DFT results

A Ga atom (bonded to 4 O; to 5 O without the defect; 3.31 Å from the defect) at an O vacancy holding one H (charge +1; as H on metal; the missing O was bonded to 1 In, 1 Ga and 2 Zn; nearest metals Zn at 1.7 Å, Zn at 1.8 Å, Ga at 2.1 Å, In at 3.0 Å and Zn at 3.2 Å) in a-InGaZnO4 (cooling rate 3 K/ps) was studied in r²SCAN (remark: such values missed their lab check; a learned potential made the glass; includes a lasting rearrangement of the glass), where its C_Q(⁷¹Ga) equals 14.0 MHz and its η (EFG) equals 0.79.